First-principles data

tetragonal Au$_4$PtCa$_5$ (space group P4/mmm) by r2SCAN -> DOS at E$_F$ with SOC 0.49 per eV per atom
YbHg (space group Pm-3m) by r2SCAN -> unscreened intraband plasma energy 4.68 eV, energy of the lowest plasmon mode 9.59 eV, plasmonic FOM (−Re ε/Im ε) at 633 nm 0.61, solar absorptance α$_s$ (opaque) 31 %, daylight transmission at 10 nm thickness 34 %, mean interband ε″ (800–2500 nm) 49
tetragonal MoPr$_2$C$_2$ (space group P4$_2$/mnm) by r2SCAN -> resistivity–mean free path product along the worst axis 79.6 ×10⁻¹⁶ Ω m²
Pd8Ga2Al (space group Immm) by r2SCAN -> resistivity–mean free path product along the worst axis 18.4 ×10⁻¹⁶ Ω m²
hexagonal GaCoDy$_3$S$_7$ (space group P6$_3$) by r2SCAN -> hole effective mass in the ab plane 10 m0, hole effective mass along the c axis 2.4 m0
rhombohedral Ru$_2$CuKO$_8$ (space group R-3) by r2SCAN -> volume 14.3 Å³/atom
tetragonal CuPtTi (space group I4mm) by r2SCAN -> reflectance at 450 nm 51 %, reflectance at 550 nm 43 %, reflectance at 633 nm 45 %, reflectance at 650 nm 46 %
rhombohedral Y$_6$Sr$_7$SF$_{30}$ (space group R-3) by r2SCAN -> heat of formation -4.33 eV/atom
monoclinic AuYBaSe$_3$ (space group P2$_1$/m) by r2SCAN+rVV10 -> mean Bader charge on barium atoms 1.45 e, mean Bader charge on yttrium atoms 1.96 e, mean Bader charge on gold atoms -0.15 e, mean Bader charge on selenium atoms -1.09 e
hexagonal Ir$_3$LaGe$_2$ (space group P6/mmm) by r2SCAN (remark: metallic, and in good metals electrons carry most of the heat) -> B/G ratio 1.89, longitudinal sound velocity 4.95 km/s, S-wave velocity V$_S$ 2.76 km/s, mean acoustic wave velocity 3.07 km/s, Debye temperature (Θ$_D$) 351 K, minimum lattice thermal conductivity κ$_{min}$ 0.86 W/(m K)
tetragonal InZr$_2$YN (space group P4/mmm) by r2SCAN -> heat of formation -1.00 eV/atom
rhombohedral RhNi$_3$Rb$_2$F$_{12}$ (space group R-3m) by r2SCAN+U -> mean Bader charge on rubidium atoms 0.94 e, mean Bader charge on nickel atoms 1.56 e, mean Bader charge on rhodium atoms 1.83 e, mean Bader charge on fluorine atoms -0.70 e
CoV2Se4 (space group C2/m) by HSE06 -> calculated smallest valence-to-conduction band separation at the same k-point 1.27 eV
orthorhombic SnFe$_3$ (space group Pmmn) by r2SCAN with spin–orbit coupling -> magnetic anisotropy constant K 0.088 MJ/m³, magneto-crystalline anisotropy energy E$_{MCA}$ 0.010 meV per magnetic atom, μ₀M_spin 1.65 T; vs expt.: SnFe3 (P63/mmc): magnetic anisotropy constant = 1.8 MJ/m³ (magnitude only; easy-plane anisotropy, oriented powder, from anisotropy field), saturation magnetisation = 1.48 T (300 K)
orthorhombic Ga$_2$Co$_3$Mn$_3$ (space group Pmmm) by r2SCAN -> resistivity–mean free path product along the worst axis 15.3 ×10⁻¹⁶ Ω m², current spin polarization 65 %
Zr4CuInN2 (space group P-6m2) by r2SCAN -> volume 16.5 Å³/atom
cubic FeTaAs (space group F-43m) by r2SCAN shifted to the HSE06 gap -> direct contribution to the absorption coefficient at 589 nm 0.00 per μm, theoretical maximum power conversion efficiency of a 0.5 μm thick solar cell from direct absorption 6.2 %
rhombohedral Cu$_2$Ti$_3$Zr$_2$ (space group R3m) by r2SCAN -> DOS at E$_F$ 0.67 per eV per atom
monoclinic Cr$_3$Na$_2$Te$_2$Se$_4$ (space group C2/m) by r2SCAN -> DOS at E$_F$ with SOC 0.26 per eV per atom
triclinic SnNpLi$_2$Br$_8$ (space group P-1) by r2SCAN+rVV10 shifted to the HSE06 gap -> n$_∞$ 2.02, high-frequency dielectric constant ε$_∞$ 4.08, 589 nm refractive index 2.13, long-wavelength refractive-index anisotropy 0.138, birefringence at a wavelength of 589 nm 0.226, threshold energy for direct absorption of 1 per micrometer 1.92 eV
PdGeTeO6 (space group P-31c) by r2SCAN -> Pd 4d electron count per atom (filled states) 8.4, DOS-weighted average of E − E$_{VBM}$ over occupied Pd 4d states -1.71 eV, Ge 4s electron count per atom (filled states) 0.6, DOS-weighted average of E − E$_{VBM}$ over occupied Ge 4s states -8.42 eV, Ge 4p electron count per atom (filled states) 0.9, DOS-weighted average of E − E$_{VBM}$ over occupied Ge 4p states -5.42 eV
CsAgHfCl6 (space group P-31c) by r2SCAN+rVV10 -> cesium electric field gradient (V$_{zz}$) -5.29 ×10²¹ V/m², Cs-site field-gradient asymmetry parameter 0.00, unsigned quadrupole coupling constant (QCC) of Cs 0.439 MHz, highest Cs NQR frequency 0.094 MHz, silver electric field gradient (V$_{zz}$) 1.69 ×10²¹ V/m², Ag-site field-gradient asymmetry parameter 0.00
trigonal Zn$_2$YBaGe$_2$ (space group P-3m1) by r2SCAN -> volume 23.6 Å³/atom
monoclinic CuPdY$_2$ (space group P2$_1$/m) by r2SCAN -> free-carrier plasma frequency 3.75 eV, rms Fermi velocity ⟨v_F²⟩^(1/2) 4.71 ×10⁵ m/s, resistivity–mean free path product (ρλ) 17.6 ×10⁻¹⁶ Ω m², minimum unscreened plasma frequency 2.98 eV, ω$_p$,max 4.25 eV, electrical resistivity times electron mean free path (ρ·λ) for transport along the best axis 14.1 ×10⁻¹⁶ Ω m²
rhombohedral Zr$_2$HfSrN$_4$ (space group R3m) by r2SCAN -> shortest Hf–N distance 2.20 Å, shortest Zr–N distance 2.23 Å, shortest Sr–N distance 2.60 Å
C19H13Br2N3O2 (space group C2/c) by r2SCAN+rVV10 -> volume 11.2 Å³/atom
BiCr2TaO8 (space group Cmmm) by r2SCAN+U -> unsigned quadrupole coupling constant (QCC) of Cr 7.25 MHz, highest Cr NQR frequency 3.69 MHz, tantalum electric field gradient (V$_{zz}$) 13.9 ×10²¹ V/m², Ta-site field-gradient asymmetry parameter 0.79, unsigned quadrupole coupling constant (QCC) of Ta 1062 MHz, highest Ta NQR frequency 212 MHz
monoclinic RuCs$_3$F$_6$ (space group C2/m) by r2SCAN -> depth of the opposite-spin VBM below the overall VBM 0.43 eV, opposite-spin CBM relative to the overall CBM 1.53 eV
monoclinic Al$_4$InAgTe$_8$ (space group C2) by r2SCAN+rVV10 shifted to the HSE06 gap -> refractive index (589 nm, 12° from c) 3.09, index of refraction along b at a wavelength of 589 nm 3.16, 589 nm refractive index along an indicatrix axis inclined at 12° to a 3.16
monoclinic Ta$_2$Zr$_4$Ge$_3$C$_3$ (space group C2/c) by r2SCAN -> Zr 4d electron count per atom (filled states) 3.0, Zr 4d-band center vs. E$_F$ (occupied states) -3.13 eV, Ta 5d electron count per atom (filled states) 3.9, Ge 4s electron count per atom (filled states) 1.4, Ge 4s-band center vs. E$_F$ (occupied states) -8.96 eV, Ge 4p electron count per atom (filled states) 2.8
monoclinic AlMgBi$_2$O$_6$ (space group P2$_1$/c) by r2SCAN -> DOS at E$_F$ with SOC 0.41 per eV per atom
cubic NbMn$_2$Si (space group Fm-3m) by r2SCAN -> shortest Mn–Nb distance 2.63 Å, shortest Mn–Si distance 2.63 Å